First-principles data

anatase TiO2, (100) film at +3% biaxial strain, space group Imma, the ideal anatase cell's axes, single domain at 0 K and fixed strain by r²SCAN+rVV10 with PBEsol's Born charges and ε∞ (remark: this method missed its lab check) => mean static permittivity 65.2, static permittivity normal to the film 45.7, static permittivity along a 45.7, static permittivity along b 122, static permittivity along c 27.9
gas-phase ion-pair formation e⁻ + IrCp(CO)(NCMe) → IrCp(CO)⁻ + MeCN⁺ + e⁻, NCMe: acetonitrile by PBE0-D3(BJ)//ωB97X-D3(BJ) (remark: not checked against measurements) => thermochemical threshold energy at 0 K 11.95 eV
atomic Br adsorbed on Mo(110) precovered with 6.2 I per nm², 1.12 nm² cell by rev-vdW-DF2 (remark: this method missed its lab check on clean surfaces) => adsorption energy (negative if bound) -3.44 eV, change in adsorption energy from the clean surface (positive if weaker) 0.61 eV
aluminum–cobalt neutral-atom pair in isolation, lowest-energy electronic solution found, head-on encounter, energy as E_CM by scalar-relativistic PBE0 (remark: not checked against measurements) => distance of closest approach (at 1000 eV) 0.442 Å, distance of closest approach (at 3000 eV) 0.2926 Å
NiAl (space group #221), Al randomly substituted for Ni, concentration 12% on the nickel sublattice, 6.1 per 100 sites overall by GGA-PBEsol => density of states at the Fermi level 0.32 states/(eV atom)
Si-Si bond cleavage in SiH(SiH3)(OH)-SiH3 (a cluster model of silicon) by H3PO4 in aqueous solution, plus 3 explicit H2O, etchant conc. 1 M, proceeding directly with no adduct on a path other than the lowest found by PBE0-D3(BJ)/SMD//B3LYP-D4 (remark: this method missed its lab check) => Gibbs energy barrier at 25 °C (largest rise from the reactants or any minimum reached first) 107.9 kJ/mol
bare Rh(111) slab, C atom (bonded to 3 H and Al, and to Rh of the surface; one of 2 alike) of intact adsorbed AlHMe2, areal coverage of 1.01 per square nanometer by r²SCAN ΔSCF on r²SCAN+rVV10 geometries (remark: not checked against measurements; at best metastable, as a reacted form is lower) => core-level C 1s binding-energy shift (relative to C bonded to 3 H and Al in gaseous AlHMe2, after adding the adsorbate-free surface's work function) -0.89 eV, initial-state part of the C 1s shift (relative to C bonded to 3 H and Al in gaseous AlHMe2, after adding the adsorbate-free surface's work function) 2.22 eV, final-state (screening) part of the C 1s shift (relative to C bonded to 3 H and Al in gaseous AlHMe2, after adding the adsorbate-free surface's work function) -3.11 eV
amorphous indium gallium zinc oxide with an atomic ratio of In:Ga:Zn = 5:1:6, O atom (bonded to 2 In and 1 Ga; 3.87 Å from the defect) at interstitial H (charge +1; as a hydroxyl; nearest metals Zn at 2.4 Å, Zn at 2.5 Å, In at 2.5 Å, Zn at 2.5 Å and Ga at 2.6 Å) by r²SCAN (remark: not checked against measurements; a learned potential made the glass; without the cell's charged background, about 0.2 eV higher per unit of positive charge; with the core hole its sign may differ) => initial-state O 1s binding-energy shift (relative to its element's mean in the defect-free film) 0.11 eV, initial-state O 1s binding-energy shift (relative to the same atom without the defect) 0.07 eV